Simulation summary

* ordered W0.5Mo0.5S1.25Te0.75 in P3m1, #156, -0.8% [11-20] uniaxial strain: PET-OMat-S+D3(BJ) (machine-learned potential) strain energy Es 0.674 meV/atom, uniaxial tensile stress (negative in compression) -1.407 GPa
* BeO in P4_2/mnm, #136, +3% (100) biaxial strain, out-of-plane dimension fixed: PET-MAD-S 1.6+D3(BJ) (machine-learned potential) strain energy Es 19.37 meV/atom, direction-averaged in-plane stress σip (positive for tension) 13.96 GPa
* FePtPdNi in Pmm2, #25, (100) plane strained biaxially by -2.4%: EAM (force field) strain energy Es 8.553 meV/atom, direction-averaged in-plane stress σip (positive for tension) -4.680 GPa
* K2MnGeF6 in R-3, +2% biaxial strain in the (0001) plane: PET-OMat-S (machine-learned potential) strain energy Es 3.653 meV/atom, direction-averaged in-plane stress σip (positive for tension) 1.784 GPa